Ni$_{2}$CaAs$_{2}$ (space group P4/nmm) by r²SCAN → volume 16.2 Å³/atom
Ta$_{2}$YLaO$_{8}$ (space group I$\bar{4}$) by MACE-MPA-0 (machine-learned potential) → volume 13.6 Å³/atom
Sc3Au2Zn (space group P4/mmm) by PBEsol → density of states within about 0.2 eV of the Fermi level 0.783 states/eV per atom, shear modulus (Hill average) 41.35 GPa, Young's modulus (Hill average) 109.5 GPa, elastic constant C11 137.4 GPa, elastic constant C12 87.39 GPa, elastic constant C13 89.42 GPa
AgCo (space group R$\bar{3}$m), at 2 GPa by LDA → orbital moment of the most magnetic element 0.092 μB
carbon ditelluride (space group P4$_{2}$/mnm) by LDA (remark: doubtful: the gap is so narrow that the bands may be crossed or inverted) → calculated smallest direct gap 1.167 eV
PbPdF$_{6}$ (space group R$\bar{3}$m) by PET-MAD-S 1.6 (machine-learned potential) → energy of formation -1.94 eV/atom
TaMnSe$_{3}$ (space group P2$_{1}$/m), at 2 GPa by HSEsol → calculated band gap 0.00 eV
Fe3ZnGe2 (space group P6/mmm) by PBEsol+DMFT → largest lasting moment of a d shell in the paramagnet 1.264 μB, largest instantaneous moment of a d shell 2.021 μB, mass enhancement of the quasiparticles 3.267
uranyl chloride (space group R$\bar{3}$m) by r2SCAN+D3(BJ) → energy of formation -2.57 eV/atom; vs experimental value: UO2Cl2 (Pnma): formation enthalpy -1246.4 kJ/mol, or -2.5836 eV/atom (powder, 298.15 K, solution calorimetry)
GaB4As3PSb (space group P1) by HSE06 → calculated band gap 1.53 eV
delafossite copper indium oxide (space group R$\bar{3}$m), +4.5% shear strain between [1-100] and [11-20] by HLE16 (remark: doubtful) → hole mass (harmonic mean over directions) 3.140 m_e
Pd$_{2}$SbTe$_{3}$ (space group P$\bar{3}$m1) by SG4 → volume 23.3 Å³/atom
PdBaP (space group P6$_{3}$/mmc) by TM → density of states within about 0.2 eV of the Fermi level 0.631 states/eV per atom
GaZnAgIr (space group F$\bar{4}$3m), on the lattice of IrRhZnGa by PET-OMat-S (machine-learned potential) → bulk modulus 216 GPa
In$_{3}$ZnCo$_{4}$ (space group P4/mmm) by HISS (remark: without LO-TO splitting) → top optical phonon 231 cm-1
rhombohedral cadmium metastannate by PBEsol → bulk modulus 144 GPa; vs experimental value: CdSnO3 (phase not stated): bulk modulus 185 GPa